When tricarbonyl(trimethylenemethane)ruthenium adsorbed on a full inhibitor layer of (3-aminopropyl)triethoxysilane (bound by APTES + H* → SiC7H18NO2* + C2H6O; 1.4 per nm²) on amorphous SiO2 with 4.1 OH per nm² (1.45 nm² cell) is calculated with transition-state theory on r2SCAN+rVV10 (remark: not checked against measurements; one patch of a glass that a learned potential made; the slab has a lower form; with estimated vibrations), the Arrhenius activation energy of molecular desorption at 250 °C is 0.52 eV, the log10 of the pre-exponential for desorption of the adsorbed molecule without reaction, in s⁻¹, at 250 °C is 17.6, the common logarithm of k_des in s⁻¹ for the molecularly adsorbed species leaving intact at 150 °C is 11.3 and the common logarithm of k_des in s⁻¹ for the molecularly adsorbed species leaving intact at 250 °C is 12.5.